Computed values

Crystal, System, Theory, Remark, Vibrational frequency of P in the fixed host (lower of two modes across the path) [cm⁻¹], Vibrational frequency of P in the fixed host (higher of two modes across the path) [cm⁻¹]
the transition state for diffusion of P into the Al/Ir-terminated IrAl(110) surface, "2.0 P atoms/nm², between its most stable site on the surface and that 2.15 to 4.3 Å deep", rev-vdW-DF2, "a whole plane shifted sideways, so it may depend on the slab's size; rough, as the saddle is mainly a motion of other atoms; the saddle leads to a state with a displaced host atom", 288, 456